Simulation summary

With r2SCAN, we obtain for Ga$_2$CuAsTe$_2$ (I$\bar{4}$m2) a r2SCAN phonon thermal conductivity in the a direction at 300 K from Boltzmann transport theory of 15.33 W/(m·K), a b-axis lattice thermal conductivity at 300 K from the Boltzmann transport equation with r2SCAN of 15.33 W/(m·K), a c-axis phonon thermal conductivity κ$_{ph}$ at T = 300 K (Boltzmann transport equation, r²SCAN meta-GGA) of 9.12 W/(m·K), a phonon MFP at 50% of cumulative κ$_L$ at 300 K from the Boltzmann transport equation with r2SCAN of 113.3 nm, a mean κ$_{lat}$ at 300 K with no phonon–isotope scattering (r2SCAN phonon BTE) of 13.65 W/(m·K) and a proportion of heat-carrying phonon scattering due to four-phonon interactions in an r2SCAN BTE calculation at 300 K of 13.4 %.
With r2SCAN+rVV10, we obtain for Cd2SnGeP4 (I-4) a r2SCAN phonon thermal conductivity in the a direction at 300 K from Boltzmann transport theory of 13.91 W/(m·K), a b-axis lattice thermal conductivity at 300 K from the Boltzmann transport equation with r2SCAN of 13.91 W/(m·K), a c-axis phonon thermal conductivity κ$_{ph}$ at T = 300 K (Boltzmann transport equation, r²SCAN meta-GGA) of 12.60 W/(m·K), a phonon MFP at 50% of cumulative κ$_L$ at 300 K from the Boltzmann transport equation with r2SCAN of 323.4 nm, a mean κ$_{lat}$ at 300 K with no phonon–isotope scattering (r2SCAN phonon BTE) of 14.09 W/(m·K) and a proportion of heat-carrying phonon scattering due to four-phonon interactions in an r2SCAN BTE calculation at 300 K of 15.4 %.
With r2SCAN, we obtain for ZnCu$_2$GeTe$_3$S (Cm) (remark: without scattering by electrons) a r2SCAN phonon thermal conductivity in the a direction at 300 K from Boltzmann transport theory of 6.89 W/(m·K), a b-axis lattice thermal conductivity at 300 K from the Boltzmann transport equation with r2SCAN of 7.06 W/(m·K), a c-axis phonon thermal conductivity κ$_{ph}$ at T = 300 K (Boltzmann transport equation, r²SCAN meta-GGA) of 6.33 W/(m·K), a mean κ$_{lat}$ at 300 K with no phonon–isotope scattering (r2SCAN phonon BTE) of 6.78 W/(m·K) and a LTC in the direction of easiest heat flow at 300 K from the phonon Boltzmann equation at the r2SCAN level of 7.06 W/(m·K).
With r2SCAN, we obtain for V$_3$ScO$_9$ (P2$_1$/m) a r2SCAN phonon thermal conductivity in the a direction at 300 K from Boltzmann transport theory of 3.75 W/(m·K), a b-axis lattice thermal conductivity at 300 K from the Boltzmann transport equation with r2SCAN of 4.43 W/(m·K), a c-axis phonon thermal conductivity κ$_{ph}$ at T = 300 K (Boltzmann transport equation, r²SCAN meta-GGA) of 4.05 W/(m·K), a phonon MFP at 50% of cumulative κ$_L$ at 300 K from the Boltzmann transport equation with r2SCAN of 25.6 nm, a mean κ$_{lat}$ at 300 K with no phonon–isotope scattering (r2SCAN phonon BTE) of 4.04 W/(m·K) and a proportion of heat-carrying phonon scattering due to four-phonon interactions in an r2SCAN BTE calculation at 300 K of 7.8 %.
Calculations on CdMg$_2$Se$_3$ (Cc) with r2SCAN+rVV10 yield a r2SCAN phonon thermal conductivity in the a direction at 300 K from Boltzmann transport theory of 5.64 W/(m·K), a b-axis lattice thermal conductivity at 300 K from the Boltzmann transport equation with r2SCAN of 4.95 W/(m·K), a c-axis phonon thermal conductivity κ$_{ph}$ at T = 300 K (Boltzmann transport equation, r²SCAN meta-GGA) of 5.48 W/(m·K), a phonon MFP at 50% of cumulative κ$_L$ at 300 K from the Boltzmann transport equation with r2SCAN of 122.0 nm, a mean κ$_{lat}$ at 300 K with no phonon–isotope scattering (r2SCAN phonon BTE) of 5.43 W/(m·K) and a proportion of heat-carrying phonon scattering due to four-phonon interactions in an r2SCAN BTE calculation at 300 K of 16.1 %.
With r2SCAN+rVV10, we obtain for SiSe (Cmc2$_1$) a r2SCAN phonon thermal conductivity in the a direction at 300 K from Boltzmann transport theory of 16.96 W/(m·K), a b-axis lattice thermal conductivity at 300 K from the Boltzmann transport equation with r2SCAN of 1.25 W/(m·K), a c-axis phonon thermal conductivity κ$_{ph}$ at T = 300 K (Boltzmann transport equation, r²SCAN meta-GGA) of 13.82 W/(m·K), a phonon MFP at 50% of cumulative κ$_L$ at 300 K from the Boltzmann transport equation with r2SCAN of 26.4 nm, a mean κ$_{lat}$ at 300 K with no phonon–isotope scattering (r2SCAN phonon BTE) of 11.06 W/(m·K) and a proportion of heat-carrying phonon scattering due to four-phonon interactions in an r2SCAN BTE calculation at 300 K of 16.0 %.
With r2SCAN, we obtain for PdNa$_2$C$_2$ (P$\bar{3}$m1) a r2SCAN phonon thermal conductivity in the a direction at 300 K from Boltzmann transport theory of 1.97 W/(m·K), a b-axis lattice thermal conductivity at 300 K from the Boltzmann transport equation with r2SCAN of 1.97 W/(m·K), a c-axis phonon thermal conductivity κ$_{ph}$ at T = 300 K (Boltzmann transport equation, r²SCAN meta-GGA) of 13.18 W/(m·K), a phonon MFP at 50% of cumulative κ$_L$ at 300 K from the Boltzmann transport equation with r2SCAN of 20.4 nm, a mean κ$_{lat}$ at 300 K with no phonon–isotope scattering (r2SCAN phonon BTE) of 5.77 W/(m·K) and a proportion of heat-carrying phonon scattering due to four-phonon interactions in an r2SCAN BTE calculation at 300 K of 20.8 %.
With r2SCAN, we obtain for ZnHgMg$_2$S$_4$ (I$\bar{4}$2m) a r2SCAN phonon thermal conductivity in the a direction at 300 K from Boltzmann transport theory of 4.29 W/(m·K), a b-axis lattice thermal conductivity at 300 K from the Boltzmann transport equation with r2SCAN of 4.29 W/(m·K), a c-axis phonon thermal conductivity κ$_{ph}$ at T = 300 K (Boltzmann transport equation, r²SCAN meta-GGA) of 2.88 W/(m·K), a phonon MFP at 50% of cumulative κ$_L$ at 300 K from the Boltzmann transport equation with r2SCAN of 28.7 nm, a mean κ$_{lat}$ at 300 K with no phonon–isotope scattering (r2SCAN phonon BTE) of 3.90 W/(m·K) and a proportion of heat-carrying phonon scattering due to four-phonon interactions in an r2SCAN BTE calculation at 300 K of 26.0 %.
With r2SCAN, we obtain for B1 MgSe a r2SCAN phonon thermal conductivity in the a direction at 300 K from Boltzmann transport theory of 10.65 W/(m·K), a b-axis lattice thermal conductivity at 300 K from the Boltzmann transport equation with r2SCAN of 10.65 W/(m·K), a c-axis phonon thermal conductivity κ$_{ph}$ at T = 300 K (Boltzmann transport equation, r²SCAN meta-GGA) of 10.65 W/(m·K), a phonon MFP at 50% of cumulative κ$_L$ at 300 K from the Boltzmann transport equation with r2SCAN of 86.1 nm, a mean κ$_{lat}$ at 300 K with no phonon–isotope scattering (r2SCAN phonon BTE) of 11.02 W/(m·K) and a 4ph share of heat-carrying phonon scattering at T = 300 K in r2SCAN of 20.9 %.
With r2SCAN, we obtain for PdSi64 (P-43m) a r2SCAN phonon thermal conductivity in the a direction at 300 K from Boltzmann transport theory of 7.67 W/(m·K), a b-axis lattice thermal conductivity at 300 K from the Boltzmann transport equation with r2SCAN of 7.67 W/(m·K), a c-axis phonon thermal conductivity κ$_{ph}$ at T = 300 K (Boltzmann transport equation, r²SCAN meta-GGA) of 7.67 W/(m·K), a phonon MFP at 50% of cumulative κ$_L$ at 300 K from the Boltzmann transport equation with r2SCAN of 11.1 nm, a mean κ$_{lat}$ at 300 K with no phonon–isotope scattering (r2SCAN phonon BTE) of 7.83 W/(m·K) and a 4ph share of heat-carrying phonon scattering at T = 300 K in r2SCAN of 7.1 %.
With r2SCAN, we obtain for CdBeSe2 (Pna21) a r2SCAN phonon thermal conductivity in the a direction at 300 K from Boltzmann transport theory of 6.07 W/(m·K), a b-axis lattice thermal conductivity at 300 K from the Boltzmann transport equation with r2SCAN of 7.06 W/(m·K), a c-axis phonon thermal conductivity κ$_{ph}$ at T = 300 K (Boltzmann transport equation, r²SCAN meta-GGA) of 6.69 W/(m·K), a phonon MFP at 50% of cumulative κ$_L$ at 300 K from the Boltzmann transport equation with r2SCAN of 241.0 nm, a mean κ$_{lat}$ at 300 K with no phonon–isotope scattering (r2SCAN phonon BTE) of 6.75 W/(m·K) and a proportion of heat-carrying phonon scattering due to four-phonon interactions in an r2SCAN BTE calculation at 300 K of 10.0 %.
With r2SCAN, we obtain for Cu$_2$CaO$_4$ (I4$_1$/a) a r2SCAN phonon thermal conductivity in the a direction at 300 K from Boltzmann transport theory of 15.01 W/(m·K), a b-axis lattice thermal conductivity at 300 K from the Boltzmann transport equation with r2SCAN of 15.01 W/(m·K), a c-axis phonon thermal conductivity κ$_{ph}$ at T = 300 K (Boltzmann transport equation, r²SCAN meta-GGA) of 20.00 W/(m·K), a phonon MFP at 50% of cumulative κ$_L$ at 300 K from the Boltzmann transport equation with r2SCAN of 60.6 nm, a mean κ$_{lat}$ at 300 K with no phonon–isotope scattering (r2SCAN phonon BTE) of 16.87 W/(m·K) and a proportion of heat-carrying phonon scattering due to four-phonon interactions in an r2SCAN BTE calculation at 300 K of 3.5 %.
Calculations on Sn$_7$Ti$_3$O$_{20}$ (Cmmm) with r2SCAN yield a r2SCAN phonon thermal conductivity in the a direction at 300 K from Boltzmann transport theory of 15.51 W/(m·K), a b-axis lattice thermal conductivity at 300 K from the Boltzmann transport equation with r2SCAN of 14.60 W/(m·K), a c-axis phonon thermal conductivity κ$_{ph}$ at T = 300 K (Boltzmann transport equation, r²SCAN meta-GGA) of 18.71 W/(m·K), a phonon MFP at 50% of cumulative κ$_L$ at 300 K from the Boltzmann transport equation with r2SCAN of 58.9 nm, a mean κ$_{lat}$ at 300 K with no phonon–isotope scattering (r2SCAN phonon BTE) of 16.64 W/(m·K) and a proportion of heat-carrying phonon scattering due to four-phonon interactions in an r2SCAN BTE calculation at 300 K of 3.7 %.
With r2SCAN, we obtain for calcite LuBO$_3$ (R$\bar{3}$c) a r2SCAN phonon thermal conductivity in the a direction at 300 K from Boltzmann transport theory of 8.59 W/(m·K), a b-axis lattice thermal conductivity at 300 K from the Boltzmann transport equation with r2SCAN of 8.59 W/(m·K), a c-axis phonon thermal conductivity κ$_{ph}$ at T = 300 K (Boltzmann transport equation, r²SCAN meta-GGA) of 9.43 W/(m·K), a phonon MFP at 50% of cumulative κ$_L$ at 300 K from the Boltzmann transport equation with r2SCAN of 51.4 nm, a mean κ$_{lat}$ at 300 K with no phonon–isotope scattering (r2SCAN phonon BTE) of 9.00 W/(m·K) and a proportion of heat-carrying phonon scattering due to four-phonon interactions in an r2SCAN BTE calculation at 300 K of 4.9 %.
With r2SCAN, we obtain for AgMg2AlTe4 (I-42m) a r2SCAN phonon thermal conductivity in the a direction at 300 K from Boltzmann transport theory of 2.85 W/(m·K), a b-axis lattice thermal conductivity at 300 K from the Boltzmann transport equation with r2SCAN of 2.85 W/(m·K), a c-axis phonon thermal conductivity κ$_{ph}$ at T = 300 K (Boltzmann transport equation, r²SCAN meta-GGA) of 2.90 W/(m·K), a phonon MFP at 50% of cumulative κ$_L$ at 300 K from the Boltzmann transport equation with r2SCAN of 106.6 nm, a mean κ$_{lat}$ at 300 K with no phonon–isotope scattering (r2SCAN phonon BTE) of 2.90 W/(m·K) and a proportion of heat-carrying phonon scattering due to four-phonon interactions in an r2SCAN BTE calculation at 300 K of 23.0 %.
With r2SCAN, we obtain for BaIn2Te4 (Cccm) a r2SCAN phonon thermal conductivity in the a direction at 300 K from Boltzmann transport theory of 1.79 W/(m·K), a b-axis lattice thermal conductivity at 300 K from the Boltzmann transport equation with r2SCAN of 0.99 W/(m·K), a c-axis phonon thermal conductivity κ$_{ph}$ at T = 300 K (Boltzmann transport equation, r²SCAN meta-GGA) of 0.98 W/(m·K), a phonon MFP at 50% of cumulative κ$_L$ at 300 K from the Boltzmann transport equation with r2SCAN of 24.9 nm, a mean κ$_{lat}$ at 300 K with no phonon–isotope scattering (r2SCAN phonon BTE) of 1.26 W/(m·K) and a proportion of heat-carrying phonon scattering due to four-phonon interactions in an r2SCAN BTE calculation at 300 K of 9.4 %.